DFT results

substitutional Cl on the Co sublattice at the Σ5 (310)[001] symmetric tilt boundary in fluorite CoSi2, 1.12 solute atoms per nm²
functional: r2SCAN
remark: not checked against measurements; a lower structure may exist
most-stable-site segregation energy, bulk CoSi2 same-site reference, negative when bound: -0.60 eV